First-principles data

formula  system  method  remark  result
Mo(110)-(2×1)-O (0.5 ML, threefold hollow sites)  reaction C4H9S* → C4H8 + S* + H* at a full inhibitor layer of butanethiol (bound by BuSH → C4H9S* + ½ H2; 5.0 per nm²), 1.82 nm² of surface per supercell  r2SCAN+rVV10  -  dTS(H–O) of the bond formed in the reaction 1.33 angstrom; S–C separation at the saddle point for the bond that breaks 2.59 angstrom; C–H separation at the saddle point for the bond that breaks 1.29 angstrom; lower bound on the imaginary frequency of the transition state 1360 cm^-1
amorphous HfO2 surface bearing 6.7 OH groups per nm²  reaction C8H11O3Si* + H* → C8H12O3Si at a full inhibitor layer of trimethoxy(phenyl)silane (bound by SiPh(OMe)3 + H* → SiC8H11O2* + CH4O; 2.5 per nm²), 1.19 nm² of surface per supercell  r2SCAN+rVV10  an unconfirmed saddle; one patch of a glass that a learned potential made  dTS(H–O) of the bond formed in the reaction 1.57 angstrom; O–H separation at the saddle point for the bond that breaks 1.02 angstrom; O-Hf interatomic distance at the TS geometry (shorter of two bonds broken in the reaction) 2.78 angstrom; oxygen–hafnium distance in the transition state for the longer of the two such bonds broken in the reaction 3.28 angstrom; lower bound on the imaginary frequency of the transition state 26 cm^-1
Ge(100)-(2×1), with one H on each dimer atom  reaction Ge-H* + RuO4 → Ge-(RuO4·H)*, 1.28 nm² cell  r2SCAN+rVV10  -  dTS(H–O) of the bond formed in the reaction 1.73 angstrom; dTS(O–Ge) of the bond formed in the reaction 2.56 angstrom; Ge–H separation at the saddle point for the bond that breaks 1.59 angstrom; lower bound on the imaginary frequency of the transition state 252 cm^-1; zero-point energy difference between the transition state and the separated reactants -0.04 eV
TiN(111) capped by 1 ML O in the next-layer N positions, with one in three O bearing H  reaction C6H11O* + H* → C6H12O at a full inhibitor layer of 3-hexyne (bound by hexyne + H* → C6H11*; 3.1 per nm²), 1.62 nm² of surface per supercell  r2SCAN+rVV10  -  dTS(H–O) of the bond formed in the reaction 1.16 angstrom; O–H separation at the saddle point for the bond that breaks 1.31 angstrom; smallest of the 3 scissile oxygen–titanium bond distances at the transition state 2.26 angstrom; longest of the 3 scissile O–Ti bond lengths in the TS geometry 2.92 angstrom; lower bound on the imaginary frequency of the transition state 933 cm^-1; zero-point correction to the energy barrier (ΔZPE‡) -0.12 eV